Computed values

We ran r²SCAN+rVV10 on YReB4 (Pbam) and found that its E_form is -0.65 eV per atom.
We ran r²SCAN on rhombohedral Ti5C3Se2 (No. 166) and found that its modulus of rigidity is 134 GPa and its E is 325 GPa.
When TiAg15 (Pmmm) is calculated with r²SCAN, the cell volume per atom is 17.3 Å³ per atom.
We ran r²SCAN on the (01-1) surface of KMo2SbO8 (P-1) and found that its surface energy σ is 0.23 J/m^2.